{"formula": "gaseous Ti(NMe2)2(OH)2", "case": "name: bis(dimethylamido)dihydroxotitanium", "xc": "ωB97X-D3(BJ)", "center-to-ligand d_min(Ti–N) [angstrom]": 1.871, "longest Ti–N distance from the central atom to a ligand [angstrom]": 1.878, "center-to-ligand d_min(Ti–O) [angstrom]": 1.822, "longest Ti–O distance from the central atom to a ligand [angstrom]": 1.835, "N–Ti–N angle [°]": 106, "smallest nitrogen–titanium–oxygen angle [°]": 108}
{"formula": "gaseous Ti(NH2)3(NMe2)⁻", "case": "doublet, anion of: triamido(dimethylamido)titanium", "xc": "ωB97X-D3(BJ)", "center-to-ligand d_min(Ti–N) [angstrom]": 1.996, "longest Ti–N distance from the central atom to a ligand [angstrom]": 2.005, "smallest N–Ti–N valence angle [°]": 105, "widest N–Ti–N angle [°]": 117}
{"formula": "gaseous Ti(NMe2)4(NCMe)", "case": "NCMe: acetonitrile", "xc": "PBE0-D3(BJ)", "smallest Ti-N interatomic distance, central atom to ligand [angstrom]": 1.886, "r_max(Ti–N), central atom to ligand [angstrom]": 4.673, "IAO atomic charge at the Ti centre [e]": 1.32, "QTAIM atomic charge q(Ti) at the central atom [e]": 2.12}